Crystal  Case  Functional  Nb-F distance at the transition state (a bond that the reaction forms) [Å]  Nb-F distance at the transition state (a bond that the reaction breaks, shorter of two) [Å]  Nb-F distance at the transition state (a bond that the reaction breaks, longer of two) [Å]  Lower bound on the transition state's imaginary frequency [cm-1]
Nb(110) whose terrace holds 7.3 F atoms per nm²  etch step *NbF2 + *F → NbF3(g) (the Nb is an adatom, and takes F from the terrace), 1.23 nm² cell  r2SCAN+rVV10  2.58  3.05  3.80  111